DFT results

1. SiH4* → SiH3* + H* on Mo(321) already carrying 6.3 × 10¹⁴ I adatoms/cm², 1.11 nm² cell: rev-vdW-DF2 transition-state Si–H bond length for the bond being broken 1.86 angstrom, magnitude of the imaginary frequency at the transition state in the rigid-slab approximation 374 cm^-1, q_ads(TS), net Bader charge -0.66 e